Calculated properties

Within DFT-LDA, LaIrSiP (space group P4/nmm, #129) is found to have a formation energy per atom of -1.2 eV/atom. the radium indium bromide RaIn₂Br₆ (space group R3, #146) was studied in PET-MAD-S 1.6+D3(BJ) (machine-learned potential), where its elastic stiffness constant C11 equals 15.19 GPa, its elastic stiffness constant C12 equals 8.40 GPa, its elastic stiffness constant C13 equals 4.75 GPa, its elastic stiffness constant C33 equals 19.58 GPa and its elastic stiffness constant C44 equals 1.78 GPa. Within r2SCAN meta-GGA, HfRu2B2 (space group I4/mmm) (at 4 GPa) is found to have an a-axis length of 3.713 Å, a cell length c of 8.590 Å, a volumetric mass density of 11.28 g/cm^3, an average nearest-neighbour interatomic distance of 2.186 Å, a minimum first-shell coordination distance d_min of Hf of 2.784 Å and a maximum first-shell bond length around hafnium of 2.839 Å. intermetallic Cu₅In (space group P6̄2m, #189) was studied in r2SCAN meta-GGA, where its phonon-limited basal-plane resistivity at 300 K equals 5.063 μΩ cm, its phonon-induced electrical resistivity in the c direction at 300 K equals 3.694 μΩ cm, its electron-phonon coupling strength λ equals 0.257 and its electron mean free path (EMFP) at 300 K equals 19.96 nm.